Simulation summary

- CdCu2GeSe3Te (space group Cm): r²SCAN cell volume per atom 24.4 Å^3/atom
- Br4InKTl2 (space group P2/m): r²SCAN (remark: doubtful) conduction-band effective mass 0.35 mₑ
- CaGeMg (space group P63mc): GGA-PBEsol cell volume per atom 22.7 Å^3/atom
- MgHgZn2Te4 (space group P3m1): PET-OMat-S (machine-learned potential) (remark: without LO-TO splitting) highest phonon wavenumber at q = 0 (without LO–TO splitting) 263 cm⁻¹
- HfNiTi2Si4 (space group Pm): mBEEF density of states within about 0.2 eV of the Fermi energy 0.526 states/eV per atom
- AlGa2N4Sc (space group Pmm2): r2SCAN+D3(BJ) conduction-band effective mass 0.30 mₑ
- B6Nb2Ti (space group R-3m): HISS+SOC computed band gap 0.00 eV
- AlB2GaN4 (space group R3m), +0.5% biaxial strain in the (0001) plane: HSE computed Eg (direct) 5.052 eV
- ZrAgCu4 (space group F-43m): r²SCAN density of states within about 0.2 eV of the Fermi energy 0.525 states/eV per atom
- AgCu (space group Pm-3m): rSCAN cell volume per atom 14.4 Å^3/atom
- WGe2 (space group I4/mmm), -2% biaxial strain in the (001) plane: SevenNet-l3i5 (machine-learned potential) min. optical phonon freq. at Γ (imag. as negative) 141.2 cm⁻¹
- Sc2Se3 (space group R-3c): PET-MAD-S 1.6 (machine-learned potential) B0 70 GPa
- CsF5RbSb (space group Amm2), +1.6% biaxial strain in the (100) plane: DSH computed band gap 8.57 eV
- OZn (space group F-43m), -1.6% uniaxial strain along [110]: r2SCAN+rVV10 E_strained − E_unstrained 1.042 meV/atom, uniaxial tensile stress (negative in compression) -1.690 GPa
- BaCdMgTe3 (space group Cmcm): r2SCAN+D3(BJ)-ATM (remark: doubtful: it includes the strain energy of another functional's geometry) formation energy -1.15 eV per atom
- AgSbTe (space group C2/m): GGA-PBEsol Debye characteristic temperature from elastic data 154.2 K
- As3B7P2Sb2 (space group R3m): PBEsol0 computed Eg (direct) 2.845 eV
- B2Ti2Zr (space group I4/mmm): SevenNet-0 (machine-learned potential) cell volume per atom 13.0 Å^3/atom
- Cd5Cu (space group P-3m1): HSE computed band gap 0.00 eV
- Al2GaN4Sc (space group R3m), +2.25% biaxial strain in the (0001) plane, other dimensions held: DFT-LDA E_strained − E_unstrained 15.34 meV/atom, direction-averaged in-plane stress σip (positive for tension) 9.368 GPa
- BiInNi2Ti2 (space group I-42d): HSE cell volume per atom 17.6 Å^3/atom
- AlBP2 (space group P3m1), at 6 GPa: GGA-PBEsol min. optical phonon freq. at Γ (imag. as negative) 105.2 cm⁻¹
- Li2TlBiO4 (space group I-42m): HISS+SOC computed Eg (direct) 2.629 eV, directionally averaged hole effective mass (harmonic mean) 0.860 mₑ, C11 190.0 GPa, C12 69.23 GPa, C13 58.69 GPa, C33 48.97 GPa
- HfSiS4 (space group I41/amd): r²SCAN cell volume per atom 20.9 Å^3/atom
- Al3As2BiGaSb (space group Cm): PET-OMat-S (machine-learned potential) formation energy -0.19 eV per atom
- ScRhPdCd (space group F-43m): HSE computed band gap 0.00 eV
- LaTi2Zn (space group P4/mmm): r2SCAN+D3(BJ)-ATM (remark: doubtful) density of states within about 0.2 eV of the Fermi energy 0.759 states/eV per atom
- Ta2MoIr (space group P4/mmm), on the lattice of Ta2MoCo: PET-OMat-S (machine-learned potential) (remark: without LO-TO splitting) highest phonon wavenumber at q = 0 (without LO–TO splitting) 255 cm⁻¹
- O8Sc4Ti (space group C2/m), +0.75% biaxial strain in the (010) plane: GGA-PBEsol cell volume per atom 12.2 Å^3/atom
- K2AlGaS4 (space group C2): r²SCAN calculated density 2.332 g/cm^3, mean NN distance 2.504 Å, cell length a 7.961 Å, unit-cell parameter b 10.64 Å, unit cell dimension c 5.891 Å, angle between the a and c axes of the conventional cell 120.1 degrees
- In4SSeTe2 (space group R3m): PET-MAD-S 1.6+D3(BJ) (machine-learned potential) G_Hill 15.67 GPa, modulus of elasticity (Hill average) 39.63 GPa, C11 63.28 GPa, C12 20.51 GPa, C13 13.98 GPa, C33 38.45 GPa
- BiS4Sb3Te2 (space group Cm), -2% uniaxial strain along [010]: HSE06+D3(BJ) computed Eg (direct) 0.922 eV